{"compound": "cubic HfIrCuAl", "space_group": "F-43m, No. 216", "method": "HISS", "calculated band gap [eV]": 0.00}